Calculated properties

With PET-MAD-S 1.6 (machine-learned potential), we obtain for cubic Sn4Pt3PdTi4 (P-43m) ([110]–[001] shear strain: +4.5%) an energy relative to the unstrained structure of 7.806 meV/atom and a shear stress of 2.813 GPa. With PBEsol, we obtain for tetragonal Sn3Pb2BaO9 (P4/mmm) (uniaxial ε_[110] = +4.5%, ε_⊥ = 0) an energy relative to the unstrained structure of 20.93 meV/atom and a σ (uniaxial, tension positive) of 10.81 GPa. With PBEsol, we obtain for orthorhombic GaY3O6 (Cmc21) (uniaxial [001] strain of +0.5%) an energy relative to the unstrained structure of 0.227 meV/atom and a σ (uniaxial, tension positive) of 1.286 GPa. With PBEsol, we obtain for tetragonal ordered Si0.5Ge0.5O2 (I41md) (uniaxial ε_[001] = +2%, ε_⊥ = 0) an energy relative to the unstrained structure of 6.481 meV/atom and a σ (uniaxial, tension positive) of 11.66 GPa. With Tersoff (force field), we obtain for trigonal CSi2 (P-3m1) (uniaxial ε_[11-20] = +1.5%, ε_⊥ = 0) an energy relative to the unstrained structure of 2.930 meV/atom and a σ (uniaxial, tension positive) of 4.873 GPa. Calculations on tetragonal carborundum (I-4m2) ((001) in-plane biaxial strain of +2%, no out-of-plane cell relaxation) with Tersoff (force field) yield an energy relative to the unstrained structure of 10.71 meV/atom and an avg. in-plane stress (+ = tension) of 7.719 GPa. Calculations on a sheet of Pd5AlI2 (-0.75% uniaxial strain in its plane, at right angles to a shortest lattice vector) with MACE-MPA-0 (machine-learned potential) yield an energy relative to the unstrained structure of 0.257 meV/atom and a uniaxial membrane stress (negative in compression) of -0.518 N/m. With PBEsol, we obtain for YGaN2 (P3m1) (+1.2% biaxial strain in the (0001) plane) an energy relative to the unstrained structure of 1.900 meV/atom and an avg. in-plane stress (+ = tension) of 1.729 GPa. Calculations on Sr2ZnS3 (Pnma) (+1.2% biaxial strain in the (001) plane) with PET-OMAD-S (machine-learned potential) yield an energy relative to the unstrained structure of 1.971 meV/atom and an avg. in-plane stress (+ = tension) of 1.131 GPa. With PET-OMAD-S (machine-learned potential), we obtain for monoclinic WHfO4 (P21) (uniaxial [100] strain of +1.2%) an energy relative to the unstrained structure of 0.894 meV/atom and a σ (uniaxial, tension positive) of 2.312 GPa. With PBEsol, we obtain for GeSi3C4 (Cm) (+3% shear strain between [001] and [010]) an energy relative to the unstrained structure of 5.591 meV/atom and a shear stress of 5.500 GPa. Calculations on ScGaN2 (C2/m) (+3% biaxial strain in the (001) plane, other dimensions held) with PBE yield an energy relative to the unstrained structure of 25.09 meV/atom and an avg. in-plane stress (+ = tension) of 12.10 GPa.